Computed values

* V_O containing one H in amorphous In_4Ga_1Zn_1O_x, mean across sites: HISS (remark: a learned potential made the glass; not checked against measurements) reaction energy per H for filling the vacancy from H$_2$ gas (negative = favorable), charge state 0 when empty and +1 when filled, Fermi level at the CBM -0.43 eV, reaction energy per H for filling the vacancy from H$_2$ gas (negative = favorable), charge state +2 when empty and +1 when filled, Fermi level at the CBM -0.31 eV
* porous organosilicate glass (SiCOH) with a CH3:Si ratio of 2:3 (Si$_{27}$C$_{18}$O$_{45}$H$_{54}$ model), reaction Si-CH3 + H2O → Si-OH + CH4 of one molecule with one Si-CH3 bond, at one 1.84 Å bond picked for a low product, with the attacked Si bonded to 3 O and 1 C, and the leaving C to 3 H and 1 Si at angles of 110°, 111° and 111° to the bond, in the product: r2SCAN+rVV10 (remark: the glass is a bond-switching model) d(Si–O) between the attacked atom and the O from the molecule 1.62 Å
* Si at the Σ9 (114)[1-10] symmetric tilt grain boundary in fcc Ir, one solute atom per 1.25 nm²: r2SCAN (remark: not checked against measurements; the parted cell's thin grains changed as it relaxed) surface segregation energy from a substitutional site in bulk Ir, solute at its most stable site on either fracture surface (negative if bound) -1.84 eV
* dehydrated amorphous SiO$_2$ with 1.4 free OH groups per nm² and strained, exposed Si atoms, reaction Ru(tmm)(CO)3 → Ru(tmm)(CO)2* + CO (Ru(tmm)(CO)3 = tricarbonyl(trimethylenemethane)ruthenium) at a full inhibitor layer of aniline (bound by aniline → C6H6N* + H*; 1.4 per nm²), A = 1.45 nm², P = 10 Pa: transition-state theory on rev-vdW-DF2//r2SCAN+rVV10 (remark: not checked against measurements; an unconfirmed saddle; one patch of a glass that a learned potential made; the slab has a lower form; with estimated vibrations) log10 of net reaction events per site per second at 150 °C, disregarding competing reactions -15.8, log10 of net reaction events per site per second at 250 °C, disregarding competing reactions -13.0, log10 of net reaction events per site per second at 350 °C, disregarding competing reactions -11.1
* gas-phase reaction SiHCl3 → SiCl3 + H: rev-vdW-DF2//PBE0-D3(BJ) (remark: not checked against measurements) ΔH_298K of reaction 367.6 kJ mol⁻¹
* [SnCl(H$_2$O)$_5$]3+ cation in aqueous media, octahedral coordination, spin singlet: ωB97M-V/SMD//B3LYP-D4 with no outer waters partial charge on Sn from IAO population analysis 1.95 e, IAO partial charge on coordinated Cl -0.34 e, mean IAO partial charge on the H₂O ligands 0.28 e, intrinsic atomic orbital (IAO) charge of the most positive hydrogen 0.474 e
* vacancy-compensated Y-doped Pca2₁ ZrO$_2$, Y on 6.25% of cation sites and vacancies on 1.56% of O sites, (111) thin film under +2% epitaxial strain, equal biaxial, one Zr$_{30}$Y$_2$O$_{63}$ SQS supercell, single-domain, Cartesian 1 along the longest lattice vector of the polar cell, 3 along +P with fluorite as the zero of polarization: r2SCAN+rVV10 (remark: not checked against measurements) C44 74 GPa, C55 53 GPa, C66 89 GPa
* superlattice built from repeated rutile TiO$_2$/SiO$_2$ (101) bilayers, 1 and 3 cation planes in turn, stress-free, space group P21, the ideal rutile cell's axes, single domain at 0 K and fixed strain: LDA (remark: the same calculation in r2SCAN+rVV10 missed its lab check; functionals disagree on how polar it is; the cell is polar, so this may be a frozen ferroelectric's response; undoped rutile TiO2 comes out much too soft) minimum principal static relative permittivity 14.3, middle eigenvalue of the static dielectric tensor 39.3, static dielectric constant ε$_s$ (largest principal component) 41.8
* Si–O bond cleavage in SiF$_3$-OSi(OH)$_3$ (a cluster model of SiO$_2$) by HCl in aqueous solution, microsolvated by 3 additional H2O, c(preassociated etchant) = 1 mol/L, associative path: LC-ωPBE-D3(BJ)/SMD//B3LYP-D4 (remark: this method missed its lab check; the change with temperature is unreliable) common logarithm of the transition-state theory (TST) rate per bond per second with 1 molar pre-associated etchant at 80 °C 0.4
* second intermediate in the aqueous cleavage of the Si-O bond of SiF3-OSiH3 (a cluster model of SiO2) by HO2⁻ (keeping its O-O bond), 3 further explicit waters, etchant at 1 mol/L, associative path; at this point: adduct: B3LYP-D4/C-PCM Si–O_LG distance (LG: leaving group) 1.727 Å
* reaction Rh(cod)Cp(g) + 69/4 O2(g) → Rh(s) + 13 CO2(g) + 17/2 H2O(g), cod: 1,5-cyclooctadiene: ωB97M(2) with measured sublimation enthalpies (remark: the same calculation in ωB97M-V missed its lab check) enthalpy of reaction at 298 K -74.83 eV
* Co_i in amorphous SiO$_2$, total charge +1, sample mean over the set of cells: PBEsol on r2SCAN geometries (remark: the same calculation in r2SCAN missed its lab check; a learned potential made the glass) energy barrier to migrate 10 Å from the most stable site 0.67 eV